Calculations on a (0 1 0)-oriented surface of ordered Cs<sub>0.4</sub>Li<sub>0.6</sub>I in C2/m (4.7 Å thick film) with r2SCAN yield an electron affinity (EA) of 1.54 eV.
With r2SCAN, we obtain for a neutral Pd vacancy in RhPt3Pd3 in R-3 (28-atom cell) a density of states N(E) averaged over approximately E<sub>F</sub> ± 0.4 eV of 1.496 states/eV per atom.